DFT results

Task: estimate the r2SCAN molecular dynamics result for one impact of a neutral 25 eV He atom on uncovered W(100) substrate (incidence ⊥ surface, two top-layer W atoms 1.65 and 1.80 Å off the incident axis, slab T = 0 K, depth from the top host atom (+ below, − above)) (remark: one trajectory, not a mean).
Answer: projectile depth at 12.5 fs 0.65 Å, projectile depth at 13.8 fs 0.62 Å, projectile depth at 21.7 fs -0.11 Å, projectile depth at 28.2 fs -0.92 Å, projectile depth at 32.4 fs -1.81 Å and projectile depth at 38.4 fs -3.32 Å

Q: What does LC-ωPBE-D3(BJ)/SMD//B3LYP-D4 give for the aqueous cleavage of the Ge-Si bond of GeF3-SiH3 (a cluster model of SiGe) by F⁻ (3 further explicit waters, etchant at 1 mol/L, associative path) (remark: this method missed its lab check; ωB97M-V's barriers for Ge and SiGe are far above those from measured etch rates)?
A: The ΔG‡(25 °C, largest rise from reactants or any earlier minimum) is 163.4 kJ mol⁻¹ and the common logarithm of the transition-state theory (TST) rate per bond per second in 1 molar etchant at 25 °C is -15.8.

Task: estimate the r2SCAN meta-GGA result for Ti at the Σ7 (0001) twist grain boundary in hcp Ru (most energetically favourable site, 1 impurity atom per 1.33 nm²).
Answer: r_min(Ti–Ru) measured from the solute 2.56 Å, Ti solute charge from Bader analysis 1.45 e and Voronoi volume of the Ti solute 14.3 Å3

Task: estimate the r2SCAN meta-GGA result for an O atom (bonded to 2 In, 1 Ga and 1 Zn; 3.42 Å from the defect) at an O vacancy (charge 0; the missing O was bonded to 1 In and 2 Ga; nearest metals Ga at 1.5 Å, In at 1.9 Å, Ga at 2.7 Å, Zn at 3.2 Å and Zn at 3.3 Å) in low-density a-InGaZnO4 model with ρ = 4.75 g·cm⁻³ (remark: such values missed their lab check; a learned potential made the glass).
Answer: ¹⁷O quadrupolar coupling constant C_Q 3.84 MHz and η_Q 0.80

Q: What does harmonic transition-state theory on RPBE//rev-vdW-DF2 give for the reaction CoO(tmeda)* → Co(tmeda)* + O* on Co(0001) (tmeda: tetramethylethylenediamine)?
A: The 200 °C forward rate constant, log10(k/s⁻¹) is 11.2, the 300 °C forward rate constant, log10(k/s⁻¹) is 11.4, the 400 °C forward rate constant, log10(k/s⁻¹) is 11.6 and the log10 of the reverse rate constant in s⁻¹ at 300 °C, per site at unit coverages is 10.4.

Q: What does transition-state theory on optB88-vdW//r2SCAN+rVV10 give for the reaction Mo(NtBu)2(NMe2)2 → Mo(NtBu)2(NMe2)* + NMe2* (Mo(NtBu)2(NMe2)2 = bis(tert-butylimido)bis(dimethylamido)molybdenum) at a full inhibitor layer of pyridine (bound by pyridine → C5H4N* + ½ H2; 4.5 per nm²), less one molecule per cell, on bare TiN(100) (1.78 nm² cell, gas at 10 Pa) (remark: not checked against measurements; a product has no bond to the surface, and might desorb; from a constrained structure, not a true saddle; the product can fall back, so it assumes a further step that takes 1 s; with estimated vibrations)?
A: The log10 of the net rate per site in s⁻¹ at 150 °C, for this reaction in the absence of competing ones is -21.6, the log10 of the net rate per site in s⁻¹ at 250 °C, for this reaction in the absence of competing ones is -21.2 and the log10 of the net rate per site in s⁻¹ at 350 °C, for this reaction in the absence of competing ones is -20.8.

Task: estimate the rev-vdW-DF2 result for Al(acac)I adsorbed on Al-terminated θ-CuAl2(001) (acac: acetylacetonate) (remark: the surface itself rearranges).
Answer: net adsorbate charge (Bader partitioning of the electron density) -2.07 e, ΔΦ (after minus before adsorption) at one adsorbate per 1.46 nm² 0.24 eV and maximum harmonic vibrational wavenumber of the adsorbate 3067 cm-1

Task: estimate the scalar-relativistic CCSD(T) result for an isolated neutral B–Ir atom pair (lowest-energy state found, with respect to the isolated atoms) (remark: not checked against measurements).
Answer: interaction energy at a separation of 0.5 Å 597.1 eV and interaction energy at a separation of 0.6 Å 333.5 eV

Task: estimate the r2SCAN meta-GGA result for an O atom (bonded to 1 In and 2 Zn; 3.82 Å from the defect) at an O vacancy holding two H (charge +2; as one H on metal and a hydroxyl; the missing O was bonded to 4 In; nearest metals In at 1.9 Å, In at 2.2 Å, In at 2.3 Å, In at 2.3 Å and Zn at 3.5 Å) in indium zinc oxide (amorphous, 1 In per 1 Zn) (remark: not checked against measurements; a learned potential made the glass; without the cell's charged background, about 0.2 eV higher per unit of positive charge; with the core hole its sign may differ).
Answer: initial-state chemical shift of the O 1s binding energy from its mean in the defect-free film -0.66 eV and initial-state oxygen 1s core-electron binding energy minus that of the same atom without the defect -0.14 eV

Q: What does r2SCAN meta-GGA give for Ta [Im-3m, no. 229] (tensile axis ∥ [110], all other σ_ij = 0) (remark: past the first instability in r2SCAN)?
A: The energy relative to the unstrained structure at 10% tensile strain is 85.0 meV/atom, the energy relative to the unstrained structure at 12.5% tensile strain is 126.8 meV/atom, the energy relative to the unstrained structure at 15% tensile strain is 179.7 meV/atom, the energy relative to the unstrained structure at 17.5% tensile strain is 242.2 meV/atom, the energy relative to the unstrained structure at 20% tensile strain is 311.3 meV/atom and the energy relative to the unstrained structure at 22.5% tensile strain is 386.0 meV/atom.

Task: estimate the DFT (PBEsol) result for coherently strained Ta on Pt(100) (remark: the same calculation in r2SCAN+rVV10 missed its lab check on wetting).
Answer: energy per atom to add ML 1, referenced to strain-free bulk metal (negative if wetting) -0.26 eV, per-atom energy of added monolayer 2 with the unstrained bulk metal as zero -0.32 eV, per-atom energy of added monolayer 3 with the unstrained bulk metal as zero 0.30 eV, energy per unit area to cover the bare substrate with one monolayer taken from the bulk metal -0.54 J/m2, cohesive energy per atom of the first monolayer on the substrate, including film–substrate bonding, vs. free atoms (positive = bound) 9.19 eV and ΔE_bury per atom (first ML beneath one substrate layer) -1.81 eV

Q: What does scalar-relativistic PBE0 give for an isolated neutral B–P atom pair (lowest-energy state found, with respect to the isolated atoms) (remark: not checked against measurements)?
A: The interaction energy at a separation of 0.7 Å is 82.10 eV, the interaction energy at a separation of 0.8 Å is 53.49 eV, the interaction energy at a separation of 0.9 Å is 34.71 eV, the interaction energy at a separation of 1 Å is 21.31 eV, the interaction energy at a separation of 1.1 Å is 11.79 eV and the interaction energy at a separation of 1.2 Å is 5.394 eV.

Q: What does scalar-relativistic PBE0 give for an isolated neutral N–Te atom pair (lowest-energy state found, with respect to the isolated atoms) (remark: not checked against measurements)?
A: The interaction energy at a separation of 0.15 Å is 11831.5 eV, the interaction energy at a separation of 0.2 Å is 6846.6 eV, the interaction energy at a separation of 0.25 Å is 4237.0 eV, the interaction energy at a separation of 0.3 Å is 2785.4 eV, the interaction energy at a separation of 0.35 Å is 1936.4 eV and the interaction energy at a separation of 0.4 Å is 1401.8 eV.

Q: What does ωB97M(2)//PBE0-D3(BJ) give for the gas-phase reaction Ru(Me-amd)2(CO)2 → Ru(Me-amd)(CH3)(CO)2 + CH3NCNCH3 (Me-amd: N,N'-dimethylacetamidinate) (remark: not checked against measurements)?
A: The ΔH_298K of reaction is 216.2 kJ mol⁻¹.

Q: What does CCSD(T)//ωB97X-D3(BJ) give for the gas-phase reaction of WF6 with HN(CH3)2 to form W(N(CH3)2)F5 by proton transfer and HF elimination (remark: the same calculation in ωB97M-V missed its lab check on activation energies; its basis overbinds saddles with such heavy atoms, so the barrier is probably too low)?
A: The enthalpy of activation at 298 K (singlet pathway, from separated reactants) is 72.0 kJ mol⁻¹.

Task: estimate the scalar-relativistic r2SCAN result for an isolated neutral Li–Tl atom pair (lowest of the calculated electronic states).
Answer: highest occupied molecular orbital energy at a separation of 0.4 Å -5.72 eV, highest occupied molecular orbital energy at a separation of 0.45 Å -5.68 eV, highest occupied molecular orbital energy at a separation of 0.5 Å -5.67 eV, highest occupied molecular orbital energy at a separation of 0.6 Å -5.64 eV, highest occupied molecular orbital energy at a separation of 0.7 Å -5.45 eV and highest occupied molecular orbital energy at a separation of 0.8 Å -5.08 eV